Simulation summary

* amorphous InGaZnO4, Ga atom (bonded to 4 O; to 5 O without the defect; 2.41 Å from the defect) at interstitial H (charge -1; as a hydroxyl; nearest metals Zn at 2.4 Å, Ga at 2.4 Å, Zn at 2.5 Å, In at 2.7 Å and In at 2.8 Å): HSE06 on r²SCAN geometries (remark: such values missed their lab check; a learned potential made the glass; metals trap two of the electrons, and in HSE06 such forms are almost never as stable as charge +1) NQCC C_Q for Ga-71 -13.6 MHz